Computed values

Q: What does r²SCAN give for the Nb_Hf-Si_Hf associate in monoclinic HfO2 (net spin 1 μB at charge +2 and 0 μB at charge +1) (remark: the same atoms are lower as another defect; one charge would lose its carrier to a band)?
A: The offset ΔQ of the potential energy curve minima for charge states +2 and +1 is 2.88 amu^½ Å and the maximum atomic displacement between charge states +2 and +1 is 0.22 Å.

Q: What does r²SCAN give for the point defect Si_Hf in ZrHfO4 (Pc, monoclinic) (net spin 1 μB at charge +1 and 0 μB at charge 0) (remark: it has rearranged away from the named sites)?
A: The offset ΔQ of the potential energy curve minima for charge states +1 and 0 is 3.26 amu^½ Å and the maximum atomic displacement between charge states +1 and 0 is 0.32 Å.

Task: estimate the DD-r²SCAN result for the point defect H_i in MgO (Fm-3m, cubic) (net spin 1 μB at charge 0 and 0 μB at charge -1) (remark: one charge is never the lowest (negative U)).
Answer: offset ΔQ of the potential energy curve minima for charge states 0 and -1 1.87 amu^½ Å and maximum atomic displacement between charge states 0 and -1 0.17 Å

Task: estimate the r²SCAN result for the point defect Ir_Ge in rutile GeO2 (net spin 2 μB at charge +1 and 1 μB at charge 0).
Answer: offset ΔQ of the potential energy curve minima for charge states +1 and 0 0.81 amu^½ Å and maximum atomic displacement between charge states +1 and 0 0.04 Å

Task: estimate the r²SCAN result for the Zn_Al-H_i associate in w-AlN (net spin 0 μB at charge 0 and 1 μB at charge -1, in a metastable form at charge 0) (remark: one charge is never the lowest (negative U)).
Answer: offset ΔQ of the potential energy curve minima for charge states 0 and -1 5.00 amu^½ Å and maximum atomic displacement between charge states 0 and -1 2.09 Å

Task: estimate the r²SCAN result for the Si_Al-H_i associate in alpha-Al2O3 (R-3c, rhombohedral) (net spin 0 μB at charge 0 and 1 μB at charge -1).
Answer: offset ΔQ of the potential energy curve minima for charge states 0 and -1 1.64 amu^½ Å and maximum atomic displacement between charge states 0 and -1 0.14 Å

Q: What does HSE give for Ca on Ga's site next to P on N's site in wurtzite GaN (P63mc) (net spin 0 μB at charge +1 and 1 μB at charge 0, in a metastable form at charge +1) (remark: it has rearranged away from the named sites)?
A: The offset ΔQ of the potential energy curve minima for charge states +1 and 0 is 12.96 amu^½ Å and the maximum atomic displacement between charge states +1 and 0 is 1.02 Å.

Q: What does HISS give for the Cl_C-C_i associate in 4H-SiC (on the hexagonal site of C, net spin 0 μB at charge +1 and 1 μB at charge 0, in a metastable form at charge +1) (remark: it has rearranged away from the named sites)?
A: The offset ΔQ of the potential energy curve minima for charge states +1 and 0 is 1.04 amu^½ Å and the maximum atomic displacement between charge states +1 and 0 is 0.14 Å.

Task: estimate the DD-r²SCAN result for the Al_Si-Ge_Si associate in alpha-quartz SiO2 (net spin 1 μB at charge 0 and 0 μB at charge -1).
Answer: offset ΔQ of the potential energy curve minima for charge states 0 and -1 2.45 amu^½ Å and maximum atomic displacement between charge states 0 and -1 0.18 Å

Q: What does HSE give for S on Si's site next to Zn on Si's site in diamond cubic Si (Fd-3m) (net spin 1 μB at charge +1 and 0 μB at charge 0)?
A: The offset ΔQ of the potential energy curve minima for charge states +1 and 0 is 1.30 amu^½ Å and the maximum atomic displacement between charge states +1 and 0 is 0.08 Å.

Task: estimate the r²SCAN result for the point defect As_O in wurtzite ZnO (P63mc, hexagonal) (net spin 1 μB at charge +4 and 0 μB at charge +3) (remark: it has rearranged away from the named sites; one charge is never the lowest (negative U); the same atoms are lower as another defect; an unsure charge correction; one charge would lose its carrier to a band).
Answer: offset ΔQ of the potential energy curve minima for charge states +4 and +3 3.58 amu^½ Å and maximum atomic displacement between charge states +4 and +3 0.23 Å

Q: What does r²SCAN give for the point defect Rh_Ga in β-Ga2O3 (on the Ga site with 6 O neighbours at a mean 2.00 Å, net spin 1 μB at charge +1 and 0 μB at charge 0)?
A: The offset ΔQ of the potential energy curve minima for charge states +1 and 0 is 1.14 amu^½ Å and the maximum atomic displacement between charge states +1 and 0 is 0.07 Å.